Computed values

When the reaction Ir(C2H4)2(acac)* → Ir(CH3C(O)CC(CH3)O)(C2H4)2* + H* on Ir(111) precovered with 5.6 CO per nm² (1.61 nm² cell, acac: acetylacetonate) is calculated with rev-vdW-DF2 (remark: this method missed its lab check on clean surfaces' barriers; the barrier may be too high, as the path starts above the reactants' lowest state), the activation energy (E$_{a}$) relative to the adsorbed reactant state is 0.92 eV and the transition-state energy referenced to the vapour-phase reactant is -0.69 eV.
We ran optB88-vdW//rev-vdW-DF2 on the reaction MoCp2Cl2* → MoCp2Cl* + Cl* on Mo(110) precovered with 11.4 H per nm² (1.75 nm² cell) (remark: the same calculation in rev-vdW-DF2 missed its lab check on clean surfaces' barriers; an adsorbed state may be short-lived) and found that its activation energy (E$_{a}$) relative to the adsorbed reactant state is 0.02 eV.
We ran RPBE//rev-vdW-DF2 on the cleavage of HCOOH* into COOH* and H* on the (10$\bar{1}$5) face of ruthenium predosed with 1.2 chd per square nanometre (1.69 nm² cell, chd: 1,3-cyclohexadiene) (remark: the saddle is mainly another motion than the bond's breaking) and found that its activation energy (E$_{a}$) relative to the adsorbed reactant state is 0.07 eV and its E$_{a}$,rev (from separately adsorbed products) is 0.83 eV.
When the reaction Rh(MeCp)(chd)* → Rh(cyclo[C(CH2)CHCHCHCH])(chd)* + H* on Rh(211) precovered with 7.9 NH per nm² (1.78 nm² cell, chd: 1,3-cyclohexadiene) is calculated with RPBE//rev-vdW-DF2 (remark: the reactant is unbound in this method, so this means little), the activation energy (E$_{a}$) relative to the adsorbed reactant state is 1.99 eV.